Computed values

* C₁₃H₁₆O₄ (space group #2): r2SCAN+rVV10 mh* (2° from b) 1.2 mₑ, effective hole mass along a direction tilted 16° from the normal to the b–c plane 12 mₑ